Computed values

Crystal  Space group  System  Functional  Result
SrRuRhP2  I-4m2  (100) surface plane, slab thickness = 7.9 Å  r²SCAN+SOC  density of states within about 0.2 eV of the Fermi energy 0.453 states/eV per atom
Cs3Bi2Cl9  P321  (10-11) surface plane, slab thickness = 10.8 Å  r²SCAN  CBM depth below vacuum 3.08 eV